formula & symmetry & theory & net spin moment [μB/atom] \\
\hline
hexagonal Ga2Ni3La & P6/mmm, No. 191 & r2SCAN meta-GGA & 0.00 \\